{"compound": "cubic Ca3 Mg1 S4", "space_group": "Pm3̄m, cubic", "system": "(100) slab", "method": "r2SCAN+rVV10", "specific surface energy [J m-2]": 0.56}
{"compound": "orthorhombic Al1 Ga1 Nb1", "space_group": "Imm2, orthorhombic", "system": "(001) slab", "method": "r2SCAN", "specific surface energy [J m-2]": 1.18}
{"compound": "Sr4ThO2(O2)4", "space_group": "I4/m", "system": "(101) surface", "method": "r2SCAN", "specific surface energy [J m-2]": 0.61}
{"compound": "TaGaSi", "space_group": "Fdd2", "system": "(113) surface", "method": "r2SCAN", "specific surface energy [J m-2]": 2.03}
{"compound": "monoclinic Cl2 Ge1 H2 Si3", "space_group": "Pm, monoclinic", "system": "(001) slab", "method": "r2SCAN", "specific surface energy [J m-2]": 0.05}
{"compound": "β-NaFeO2-type magnesium silicon nitride", "system": "(210) slab", "method": "LDA", "remark": "may be polar", "specific surface energy [J m-2]": 2.42}
{"compound": "hexagonal B2 N2 Pb1 Zr4", "space_group": "P6̄m2, hexagonal", "system": "(0001) slab", "method": "PBEsol", "specific surface energy [J m-2]": 1.38}
{"compound": "NaPa3P4", "space_group": "R-3m", "system": "(0001) surface", "method": "r2SCAN", "specific surface energy [J m-2]": 0.55}
{"compound": "BaYb4Te5", "space_group": "R-3m", "system": "(10-17) surface", "method": "r2SCAN+rVV10", "specific surface energy [J m-2]": 0.62}
{"compound": "orthorhombic Au1 H1 Th1", "space_group": "Cmcm, orthorhombic", "system": "(021) slab", "method": "r2SCAN", "specific surface energy [J m-2]": 1.13}
{"compound": "triclinic Ag1 Ba16 Hf3 O24", "space_group": "P1̄, triclinic", "system": "(011̄) slab", "method": "r2SCAN", "specific surface energy [J m-2]": 0.68}
{"compound": "hexagonal Ba5 I2 O9 Ru2", "space_group": "P6₃mc, hexagonal", "system": "(101̄4) slab", "method": "r2SCAN+rVV10", "remark": "may be polar", "specific surface energy [J m-2]": 0.81}
{"compound": "cubic Cu3 O12 Ta4", "space_group": "Im3̄, cubic", "system": "(310) slab", "method": "r2SCAN", "specific surface energy [J m-2]": 1.27}
{"compound": "orthorhombic Au2 Ba1 Se4 Sn1", "space_group": "Pban, orthorhombic", "system": "(010) slab", "method": "r2SCAN", "specific surface energy [J m-2]": 0.15}
{"compound": "monoclinic S6 Sc2 Ta1", "space_group": "C2/m, monoclinic", "system": "(112̄) slab", "method": "r2SCAN+D4", "specific surface energy [J m-2]": 0.23}
{"compound": "B20 CoSi", "space_group": "P213", "system": "(110) surface, no spin", "method": "r2SCAN", "specific surface energy [J m-2]": 2.17}
{"compound": "rhombohedral Ge2 Sr3 Te6", "space_group": "R3̄c, rhombohedral", "system": "(0001) slab", "method": "r2SCAN", "specific surface energy [J m-2]": 0.26}
{"compound": "triclinic Ag15 Ge2 N32 P15", "space_group": "P1, triclinic", "system": "(001) slab", "method": "r2SCAN", "remark": "may be polar", "specific surface energy [J m-2]": 1.44}
{"compound": "cubic Ba1 Ir1 O6 Sr1 Ta1", "space_group": "F4̄3m, cubic", "system": "(111) slab", "method": "r2SCAN", "remark": "may be polar", "specific surface energy [J m-2]": 1.54}
{"compound": "hexagonal Ba1 La2 O4", "space_group": "P6₃mc, hexagonal", "system": "(0001) slab", "method": "r2SCAN+rVV10", "specific surface energy [J m-2]": 0.53}
{"compound": "rhombohedral Li1 O6 Ta1 W1", "space_group": "R3, rhombohedral", "system": "(022̄1) slab", "method": "r2SCAN", "specific surface energy [J m-2]": 1.10}
{"compound": "cubic Al2 C1 Nb3", "space_group": "P4₁32, cubic", "system": "(310) slab", "method": "r2SCAN+rVV10", "specific surface energy [J m-2]": 2.82}
{"compound": "cubic Al1 Pd1", "space_group": "P2₁3, cubic", "system": "(110) slab", "method": "r2SCAN", "specific surface energy [J m-2]": 1.84}
{"compound": "LiPtBi", "space_group": "P63/mmc", "system": "(10-12) surface", "method": "r2SCAN+rVV10", "specific surface energy [J m-2]": 0.68}
{"compound": "cubic As4 Pt4 Zr3", "space_group": "P4̄3m, cubic", "system": "(310) slab", "method": "r2SCAN", "remark": "may be polar", "specific surface energy [J m-2]": 1.40}
{"compound": "cubic Ag1 Co4 Sb12", "space_group": "Im3̄, cubic", "system": "(100) slab, non-spin-polarized", "method": "r2SCAN", "specific surface energy [J m-2]": 0.73}
{"compound": "Ra2Ba2CuAsS3", "space_group": "P63/mmc", "system": "(11-20) surface", "method": "r2SCAN", "specific surface energy [J m-2]": 0.67}
{"compound": "triclinic Fe1 Ni3 P10 Si2", "space_group": "P1̄, triclinic", "system": "(111̄) slab, non-spin-polarized", "method": "r2SCAN", "specific surface energy [J m-2]": 1.27}
{"compound": "tetragonal As2 Ni1 Pr1 Rh1", "space_group": "P4/nmm, tetragonal", "system": "(111) slab", "method": "r2SCAN", "specific surface energy [J m-2]": 1.11}
{"compound": "ZrMnNi4", "space_group": "F-43m", "system": "(100) surface", "method": "r2SCAN", "specific surface energy [J m-2]": 2.29}
{"compound": "KCoGa6", "space_group": "P4/mmm", "system": "(001) surface", "method": "r2SCAN+rVV10", "specific surface energy [J m-2]": 0.71}
{"compound": "orthorhombic B4 La1 W1", "space_group": "Pbam, orthorhombic", "system": "(010) slab", "method": "r2SCAN+rVV10", "specific surface energy [J m-2]": 2.36}